DFT results

| formula | symmetry | method | mean electron effective mass [electron masses] |
|---|---|---|---|
| Li5H4F | R-3m, #166 | r²SCAN | 0.50 |
| CaB2O4(II) | - | r²SCAN | 0.63 |
| NaMnS2 | Pmn21, #31 | r²SCAN | 1.00 |
| Li4P2O7 | C2/c, #15 | r²SCAN | 0.63 |